DFT results

Within DFT (PBEsol), Ti3Ru (Immm) is found to have a density of states within about 0.2 eV of the Fermi level of 1.100 states/eV per atom, a mean Fermi velocity of 2.734 10⁵ m/s, a shear modulus (Hill average) of 77.92 GPa, a Young's modulus (Hill average) of 200.8 GPa, a Poisson's ratio (Hill average) of 0.289 and a longitudinal speed of sound in a polycrystal of 6.268 km/s. Within DFT (PBEsol), Hf2ZrAlC4 (Pmmm) is found to have a density of states within about 0.2 eV of the Fermi level of 0.387 states/eV per atom, a shear modulus (Hill average) of 131.5 GPa, a Young's modulus (Hill average) of 329.9 GPa, a Poisson's ratio (Hill average) of 0.254, a longitudinal speed of sound in a polycrystal of 6.603 km/s and a transverse speed of sound in a polycrystal of 3.792 km/s. TiMo<sub>2</sub>Ir (F-43m, No. 216) (fixed TiMo<sub>2</sub>Al cell) was studied in DFT (PBEsol), where its density of states within about 0.2 eV of the Fermi level equals 0.842 states/eV per atom, its mean Fermi velocity equals 3.234 10⁵ m/s, its Drude plasma energy (mean over directions) equals 4.128 eV and its resistivity times mean free path, ρλ (mean over directions) equals 11.14 10⁻¹⁶ Ω m². TaW<sub>5</sub> (Cmmm, No. 65) (P = 6 GPa) was studied in DFT (LDA), where its density of states within about 0.2 eV of the Fermi level equals 0.379 states/eV per atom. Within AM05, In<sub>2</sub>Au<sub>3</sub>As<sub>5</sub> (R3m, No. 160) is found to have a density of states within about 0.2 eV of the Fermi level of 0.559 states/eV per atom. NbGe<sub>2</sub> (Fddd, No. 70) was studied in hybrid DFT (HSE06), where its density of states within about 0.2 eV of the Fermi level equals 0.264 states/eV per atom, its shear modulus (Hill average) equals 105.2 GPa, its Young's modulus (Hill average) equals 257.6 GPa, its Poisson's ratio (Hill average) equals 0.224, its longitudinal speed of sound in a polycrystal equals 6.015 km/s and its transverse speed of sound in a polycrystal equals 3.589 km/s. ScZr<sub>4</sub>Zn (Cmmm, No. 65) was studied in HSE12s, where its density of states within about 0.2 eV of the Fermi level equals 0.878 states/eV per atom. Within r²SCAN+D3(BJ), Ti<sub>3</sub>S<sub>3</sub>Se<sub>2</sub>Te (R3, No. 146) (P = 0.5 GPa) is found to have a density of states within about 0.2 eV of the Fermi level of 0.257 states/eV per atom. Within BEEF-vdW, ordered ScTe<sub>0.5</sub>S<sub>0.5</sub> (R3m, No. 160) (remark: doubtful: the average over energy may be far from the value at the Fermi level itself, and can even change the other way) is found to have a density of states within about 0.2 eV of the Fermi level of 0.261 states/eV per atom. Si2CGe (P3m1) (+2.4% biaxial strain in the (0001) plane, other dimensions held) was studied in hybrid DFT (HSE06), where its density of states within about 0.2 eV of the Fermi level equals 0.107 states/eV per atom. Within SCAN+rVV10, GeTe<sub>2</sub> (P-3m1, No. 164) (fixed SiTe<sub>2</sub> cell) is found to have a density of states within about 0.2 eV of the Fermi level of 0.685 states/eV per atom and a mean Fermi velocity of 5.991 10⁵ m/s. Within hybrid DFT (HSE06), Ta<sub>4</sub>NbW (C2/m, No. 12) (-1.6% isotropic strain within the (010) plane) is found to have a density of states within about 0.2 eV of the Fermi level of 0.893 states/eV per atom, an energy relative to the unstrained cell of 9.297 meV/atom and a mean in-plane stress, positive in tension of -5.352 GPa. Pt<sub>2</sub>Cu<sub>2</sub>AsPS<sub>4</sub> (Cm, No. 8) was studied in DFT (PBEsol), where its density of states within about 0.2 eV of the Fermi level equals 0.077 states/eV per atom. Within DFT (r2SCAN), TaNiP (P-6m2) is found to have a density of states within about 0.2 eV of the Fermi level of 0.154 states/eV per atom, a mean Fermi velocity of 3.776 10⁵ m/s, a Drude plasma energy (along c) of 1.927 eV, a resistivity times mean free path, ρλ (mean over directions) of 54.49 10⁻¹⁶ Ω m², a resistivity times mean free path, ρλ (in the basal plane) of 54.18 10⁻¹⁶ Ω m² and a resistivity times mean free path, ρλ (along c) of 55.11 10⁻¹⁶ Ω m². Within DFT (LDA), Ni2AgAu (P2/m) is found to have a density of states within about 0.2 eV of the Fermi level of 1.174 states/eV per atom, a mean Fermi velocity of 2.522 10⁵ m/s, a spin polarisation near the Fermi level of -48.52 % and a largest spin moment on one atom of 0.306 μB. Within DFT (r2SCAN), Co<sub>2</sub>HfSi<sub>2</sub> (I4/mmm, No. 139) (+3% isotropic strain within the (100) plane) is found to have a density of states within about 0.2 eV of the Fermi level of 0.431 states/eV per atom, a Drude plasma energy (mean over directions) of 4.456 eV, a resistivity times mean free path, ρλ (mean over directions) of 12.80 10⁻¹⁶ Ω m², an energy relative to the unstrained cell of 25.99 meV/atom and a mean in-plane stress, positive in tension of 10.12 GPa.